Calculated properties

With r²SCAN, we obtain for the Ti₂AlC/6H-SiC (000-1) interface an interface energy of -1.02 J/m².
Calculations on YNi3 on AlGaN2(0001) with r²SCAN yield an interface energy of 0.91 J/m².
With r²SCAN, we obtain for Mo on GaP(001) an interface energy of 1.27 J/m².
Calculations on the Mg/AlAs (110) interface with r²SCAN yield an interface energy of 0.03 J/m².
With r²SCAN, we obtain for WP2 on BP(110) an interface energy of 2.16 J/m².
Calculations on the NbAl₃/ZnO (0001) interface with r²SCAN yield an interface energy of -2.74 J/m².
Calculations on V3Rh on CdTe(110) with r²SCAN yield an interface energy of 1.37 J/m².
Calculations on the ScPd₃/InAlP₂ (001) interface with r²SCAN yield an interface energy of 0.03 J/m².
Calculations on the Mo₂C/GaN (0001) interface with r²SCAN yield an interface energy of 0.97 J/m².
Calculations on ZrNi3 on AlN(0001) with r²SCAN yield an interface energy of 1.94 J/m².
Calculations on the PtSn/diamond (110) interface with r²SCAN yield an interface energy of 4.33 J/m².
Calculations on the Ti₂AlN/H-terminated diamond (110) interface with r²SCAN yield an interface energy of 0.62 J/m².
Calculations on the Rh₂Si/Si (111) interface, with B segregated at the interface with r²SCAN yield an interface energy of 0.28 J/m².
With r²SCAN, we obtain for the MoSi₂/Si (100) interface, with Sc segregated at the interface an interface energy of 1.40 J/m².
Calculations on the TiSe/3C-SiC (110) interface with r²SCAN yield an interface energy of 2.53 J/m².
Calculations on Ga on AlN(10-10) with r²SCAN yield an interface energy of 1.80 J/m².
Calculations on TiN on CdS(0001) with r²SCAN yield an interface energy of 0.49 J/m².
With r²SCAN, we obtain for PtBi on GaN(10-10) an interface energy of 1.44 J/m².
With r²SCAN, we obtain for the LaPd₃/c-BN (001) interface an interface energy of 3.79 J/m².
Calculations on the YCu₅/Si (110) interface with r²SCAN yield an interface energy of 0.48 J/m².
With r²SCAN, we obtain for the Ni₂Si/Si (111) interface, with Sn segregated at the interface an interface energy of 0.72 J/m².
With r²SCAN, we obtain for the ErH₂/InAlAs₂ (001) interface an interface energy of -0.54 J/m².
Calculations on the Ca₅Ge₃/Si (110) interface with r²SCAN yield an interface energy of 0.52 J/m².
With r²SCAN, we obtain for the Ni₃B/InAlP₂ (001) interface an interface energy of 0.54 J/m².
With r²SCAN, we obtain for the Cr₃Si/AlAs (110) interface an interface energy of 2.26 J/m².
Calculations on the Ti₂Pd/InP (100) interface with r²SCAN yield an interface energy of -0.54 J/m².
Calculations on the Sb/GaSb (100) interface with r²SCAN yield an interface energy of 0.51 J/m².
With r²SCAN, we obtain for MoIr3 on InGaAs2(110) an interface energy of 1.21 J/m².
Calculations on the VRh₃/ZnSe (110) interface with r²SCAN yield an interface energy of 0.97 J/m².
With r²SCAN, we obtain for YB12 on 3C-SiC(110) an interface energy of 2.19 J/m².
Calculations on the Ti₅Si₃/H-terminated diamond (110) interface with r²SCAN yield an interface energy of 1.29 J/m².
With r²SCAN, we obtain for the Mo₂B/Si (111) interface an interface energy of 1.10 J/m².